With r2SCAN with semicore states, we obtain for an O atom (bonded to 2 In and 2 Ga at 1.91 to 2.42 Å) in low-density non-crystalline InGaZnO4 (mass density 5.24 g/cm³) (melt-quench model no. 5, without defects) (remark: such values missed their lab check; a learned potential made the glass) a quadrupole coupling C_Q of ¹⁷O of 3.49 MHz.